Computed values

| Crystal | Symmetry | Functional | Result |
|---|---|---|---|
| FePtAl | #63 | DFT-r2SCAN | sizes of spin moments (with spin-orbit coupling, Fe) 2.94 μB; net spin moment (with spin-orbit coupling) 2.82 μB per formula unit |
| KAg2OsCl8 | #2 | r2SCAN+rVV10 | sizes of spin moments (with spin-orbit coupling, Os) 1.35 μB |
| Sc2Ti2CBi2 | I4/mmm | DFT-r2SCAN | sizes of spin moments (with spin-orbit coupling, Ti) 0.57 μB |
| Tl3Ba2NpTe6 | #12 | r2SCAN+rVV10 | sizes of spin moments (with spin-orbit coupling, Np) 3.05 μB |
| AgPb2US5 | Cmc21 | r2SCAN+rVV10 | sizes of spin moments (with spin-orbit coupling, U) 1.09 μB |
| Hf4Co2Zn5 | #10 | DFT-r2SCAN | sizes of spin moments (with spin-orbit coupling, Co) 0.64 μB |
| Ca2CeTaN4 | P2/m | DFT-r2SCAN | sizes of spin moments (with spin-orbit coupling, Ce) 0.28 μB |
| HfCo4As2 | #136 | DFT-r2SCAN | sizes of spin moments (with spin-orbit coupling, Co) 1.52 μB |
| CeUZn2Sb2O2 | #99 | DFT-r2SCAN | sizes of spin moments (with spin-orbit coupling, Ce) 0.98 μB; sizes of spin moments (with spin-orbit coupling, U) 2.08 μB; net spin moment (with spin-orbit coupling) 3.84 μB per formula unit |
| TlCrP2O7 | P21/c | r2SCAN+U | sizes of spin moments (with spin-orbit coupling, Cr) 2.41 μB |
| V6PtIn | #200 | DFT-r2SCAN | sizes of spin moments (with spin-orbit coupling, V) 0.88 μB |
| MnWMoO6 | Pc | r2SCAN+U | sizes of spin moments (with spin-orbit coupling, Mn) 4.13 μB; sizes of spin moments (with spin-orbit coupling, Mo) 1.03 μB; net spin moment (with spin-orbit coupling) 3.00 μB per formula unit |
| BiNi2BP2O10 | #11 | r2SCAN+U | sizes of spin moments (with spin-orbit coupling, Ni) 1.73 μB |
| Na2Li2NpO4 | #12 | DFT-r2SCAN | sizes of spin moments (with spin-orbit coupling, Np) 2.38 μB |
| Rb2Cu3NpF12 | #5 | r2SCAN+U+rVV10 | sizes of spin moments (with spin-orbit coupling, Cu) 0.80 μB; sizes of spin moments (with spin-orbit coupling, Np) 2.47 μB |
| Cs3Pu3SbSe8 | R-3m | r2SCAN+rVV10 | sizes of spin moments (with spin-orbit coupling, Pu) 4.43 μB; net spin moment (with spin-orbit coupling) 13.56 μB per formula unit |
| Sc4Co2Pt | #166 | DFT-r2SCAN | sizes of spin moments (with spin-orbit coupling, Co) 1.00 μB |
| NbMnNiIr | Pmmm | DFT-r2SCAN | sizes of spin moments (with spin-orbit coupling, Nb) 0.48 μB; sizes of spin moments (with spin-orbit coupling, Mn) 3.23 μB; net spin moment (with spin-orbit coupling) 2.80 μB per formula unit |
| ReTe2Cl12 | P-1 | r2SCAN+rVV10 | sizes of spin moments (with spin-orbit coupling, Re) 1.71 μB |
| Li2AcPuF8 | #82 | r2SCAN+U | sizes of spin moments (with spin-orbit coupling, Pu) 4.31 μB; net spin moment (with spin-orbit coupling) 4.85 μB per formula unit |
| PdPt | #141 | DFT-r2SCAN | sizes of spin moments (with spin-orbit coupling, Pd) 0.21 μB; sizes of spin moments (with spin-orbit coupling, Pt) 0.30 μB; net spin moment (with spin-orbit coupling) 0.49 μB per formula unit |
| Sr2RhTeO6 | C2/m | DFT-r2SCAN | sizes of spin moments (with spin-orbit coupling, Rh) 0.62 μB |
| CoSbO2I | #11 | r2SCAN+U+rVV10 | sizes of spin moments (with spin-orbit coupling, Co) 2.53 μB |
| AmTa3O9 | P21/m | DFT-r2SCAN | sizes of spin moments (with spin-orbit coupling, Am) 5.30 μB |